DFT results

BiSb<sub>3</sub>O<sub>9</sub> (P2<sub>1</sub>/m), Sn<sub>Bi</sub> defect, in equilibrium with the competing phases the host would decompose into by r2SCAN with HSE06 band edges => E<sub>f</sub>(q = +1, E<sub>F</sub> = E<sub>VBM</sub>) -0.31 eV
CaSiN2 (Pbca), interstitial N, in the growth that favours it most by r2SCAN with HSE06 band edges (remark: further charges may be stable) => E<sub>f</sub>(q = +3, E<sub>F</sub> = E<sub>VBM</sub>) 1.10 eV
C<sub>14</sub>H<sub>11</sub>LiO<sub>4</sub> (P-1), Cl<sub>O</sub> defect, 2i, frac. coords. 0.34 0.28 0.1, atomic μ fixed by the host's decomposition phases by r2SCAN+rVV10 with HSE06 band edges => E<sub>f</sub>(q = +1, E<sub>F</sub> = E<sub>VBM</sub>) -0.04 eV
Zr2ON2 (P1), O on N's site, site 1a at 0.49 0.8 0.52, in the growth that favours it most by r2SCAN with HSE06 band edges => E<sub>f</sub>(q = 0, E<sub>F</sub> = E<sub>VBM</sub>) 0.55 eV
HfTi3O8 (P-1), Nb on Ti's site, site 2i at 0.24 0.79 0.03, in the growth that favours it most by r2SCAN with HSE06 band edges (remark: further charges may be stable) => E<sub>f</sub>(q = +1, E<sub>F</sub> = E<sub>VBM</sub>) -3.48 eV
ordered Hg<sub>0.75</sub>Zn<sub>0.25</sub>S (P-43m), Hg<sub>i</sub> defect, Δμ at the growth limit of lowest defect ΔH<sub>f</sub> by r2SCAN+rVV10 with HSE06 band edges (remark: further charges may be stable) => E<sub>f</sub>(q = +2, E<sub>F</sub> = E<sub>VBM</sub>) -0.49 eV, E<sub>f</sub>(q = +1, E<sub>F</sub> = E<sub>VBM</sub>) 0.54 eV, E<sub>f</sub>(q = 0, E<sub>F</sub> = E<sub>VBM</sub>) 1.58 eV
Sr3WO6 (R-3), interstitial Sr, in the growth that favours it most by r2SCAN with HSE06 band edges (remark: further charges may be stable) => E<sub>f</sub>(q = +1, E<sub>F</sub> = E<sub>VBM</sub>) -0.65 eV
Cd<sub>2</sub>B<sub>2</sub>O<sub>5</sub> (P-1), Ge<sub>B</sub> defect, 2i, frac. coords. 0.33 0.33 0.66, growth conditions minimizing the defect's E<sub>form</sub> by r2SCAN with HSE06 band edges => E<sub>f</sub>(q = +1, E<sub>F</sub> = E<sub>VBM</sub>) -1.41 eV
BaNbSbO6 (P-31c), W on Nb's site, in the growth that favours it most by r2SCAN with HSE06 band edges => E<sub>f</sub>(q = +1, E<sub>F</sub> = E<sub>VBM</sub>) -2.59 eV, E<sub>f</sub>(q = 0, E<sub>F</sub> = E<sub>VBM</sub>) 0.81 eV, E<sub>f</sub>(q = -1, E<sub>F</sub> = E<sub>VBM</sub>) 4.71 eV
K<sub>2</sub>AgSb<sub>3</sub>O<sub>9</sub> (Pn-3), Ba<sub>K</sub> defect, Δμ at the growth limit of lowest defect ΔH<sub>f</sub> by r2SCAN with HSE06 band edges (remark: further charges may be stable) => E<sub>f</sub>(q = +1, E<sub>F</sub> = E<sub>VBM</sub>) -0.56 eV
AlV<sub>3</sub>O<sub>9</sub> (C2/c), Tb<sub>V</sub> defect, Wyckoff site 8f, x = 0.12, y = 0.1, z = 0.18, optimal growth conditions for forming this defect by r2SCAN with HSE06 band edges => E<sub>f</sub>(q = +2, E<sub>F</sub> = E<sub>VBM</sub>) 1.55 eV, E<sub>f</sub>(q = +1, E<sub>F</sub> = E<sub>VBM</sub>) 2.78 eV, E<sub>f</sub>(q = -1, E<sub>F</sub> = E<sub>VBM</sub>) 7.49 eV, E<sub>f</sub>(q = -2, E<sub>F</sub> = E<sub>VBM</sub>) 9.88 eV
Ag<sub>2</sub>Zn<sub>3</sub>F<sub>8</sub> (C2/m), Zn<sub>i</sub> defect, Δμ at the growth limit of lowest defect ΔH<sub>f</sub> by r2SCAN with HSE06 band edges (remark: further charges may be stable) => E<sub>f</sub>(q = +2, E<sub>F</sub> = E<sub>VBM</sub>) -1.77 eV
Cd<sub>2</sub>BeO<sub>3</sub> (Cmc2<sub>1</sub>), Pr<sub>Cd</sub> defect, Δμ at the growth limit of lowest defect ΔH<sub>f</sub> by r2SCAN with HSE06 band edges (remark: further charges may be stable) => E<sub>f</sub>(q = 0, E<sub>F</sub> = E<sub>VBM</sub>) 0.38 eV
baddeleyite (ZrO<sub>2</sub>), O<sub>i</sub> defect, Δμ at the growth limit of lowest defect ΔH<sub>f</sub> by r2SCAN with HSE06 band edges => E<sub>f</sub>(q = +2, E<sub>F</sub> = E<sub>VBM</sub>) 0.65 eV, E<sub>f</sub>(q = 0, E<sub>F</sub> = E<sub>VBM</sub>) 2.56 eV
ordered Hf<sub>0.75</sub>Zr<sub>0.25</sub>O<sub>2</sub> (I-42m), Nb<sub>Zr</sub> defect, Δμ at the growth limit of lowest defect ΔH<sub>f</sub> by r2SCAN with HSE06 band edges => E<sub>f</sub>(q = +1, E<sub>F</sub> = E<sub>VBM</sub>) -3.70 eV, E<sub>f</sub>(q = 0, E<sub>F</sub> = E<sub>VBM</sub>) 0.47 eV, E<sub>f</sub>(q = -1, E<sub>F</sub> = E<sub>VBM</sub>) 5.05 eV
CaMg<sub>3</sub>GeN<sub>4</sub> (Cm), O<sub>N</sub> defect, 2a position, fractional coordinates 0.73, 0, 0.33, equilibrated with the crystal's decomposition phases by r2SCAN with HSE06 band edges (remark: further charges may be stable) => E<sub>f</sub>(q = +1, E<sub>F</sub> = E<sub>VBM</sub>) -0.27 eV